Au2Ag3 (space group C2/m), neutral vacancy on the Au sublattice, simulation box of 30 atoms by r²SCAN → density of states within about 0.4 eV of the Fermi level 0.242 states/eV per atom
TaMoO4 (space group I41md) by MS0 (remark: doubtful: it includes the strain energy of another functional's geometry) → formation energy -2.36 eV/atom
ZrTiMoIr (space group F-43m), Mn substituting for Ti, 1 in 8 by r²SCAN → lattice constant a 6.407 Å, mean distance from the doped site to its 8 nearest neighbours 2.769 Å, change in volume per atom -0.228 %
La5PtZn4 (space group P4/mmm), (110) slab, 10.4 Å thick by r²SCAN → work function 2.86 eV
Ti3TaC2N2 (space group R-3m), Zr substitutional on Ta, 1-in-4 replacement by GGA-PBEsol → density of states within about 0.4 eV of the Fermi level 0.353 states/eV per atom
Pt2AgZn2 (space group P4/mbm), (100) slab, 7.3 Å thick by r²SCAN+SOC → calculated band gap 0.00 eV
MgHgS2 (space group R-3m) by HSE → calculated smallest direct gap 3.092 eV
Pd13Sn2 (space group P-1) by r²SCAN+D3(BJ)-ATM → density of states within about 0.4 eV of the Fermi level 0.952 states/eV per atom
CeRu2P2 (space group I4/mmm) by rev-vdW-DF2 → density of states within about 0.2 eV of the Fermi level 1.159 states/eV per atom
VSnSSe3 (space group Pm), two-dimensional crystal, thickness 1 layer by HSE06+D3(BJ) (remark: doubtful) → electron affinity 5.67 eV
SrPb2Te3 (space group P-3m1) by SOGGA → electron effective mass 0.16 m_e
IrInO4 (space group P21/c), (001) slab, 5.2 Å thick by r²SCAN → ionization potential 5.99 eV
CsLaTe2 (space group R-3m), (11-20) slab, 7.0 Å thick by r²SCAN+D3(BJ)-ATM → electron affinity 2.56 eV
Au2Cu3InSn6 (space group R-3), (11-20) surface, 11.2 Å film by r²SCAN+SOC (remark: doubtful: it includes the strain energy of another functional's geometry) → surface energy 0.59 J/m2
Sc3Sb2Te (space group C2/m) by GGA-PBEsol (remark: doubtful: it relaxed to a cell whose proportions differ from the given one's by over 8%) → volume 24.4 Å³/atom
MgVRu2 (space group P4/mmm), neutral Mg-on-vanadium antisite defect, vs. pure elements, 32 atoms/cell by GGA-PBEsol → formation energy 2.04 eV
In3Al4P2As5 (space group P1) by r²SCAN → lattice constant a 4.102 Å, lattice constant b 9.167 Å, lattice constant c 10.04 Å
PdNiSn (space group P-62m) by SG4 → calculated band gap 0.00 eV
Ga2TeS, two-dimensional crystal by HSEsol → calculated widest gap near the Fermi level 1.730 eV, calculated gap between filled and empty levels 1.730 eV
phenacite-type germanium nitride, Ir substitutional on Ge, 1-in-18 replacement by HSE → substitution energy 4.55 eV
W2S3Se (space group P1), Te substitutional on S (site 2 of 3), 1-in-18 replacement by DFT-LDA (remark: doubtful: it includes the strain energy of another functional's geometry) → substitution energy 1.86 eV
Y2TiPd9 (space group P4/mmm), neutral interstitial Y, simulation box of 24 atoms by r²SCAN (remark: doubtful: the cell's symmetry or starting geometry may have kept it from a lower structure) → density of states within about 0.4 eV of the Fermi level 0.325 states/eV per atom
NbIr (space group Pmma), (100) slab, 6.8 Å thick by GGA-PBEsol → density of states within about 0.2 eV of the Fermi level 1.141 states/eV per atom
Sc4CuC2Sb (space group P-6m2) by mBEEF → density of states within about 0.4 eV of the Fermi level 0.471 states/eV per atom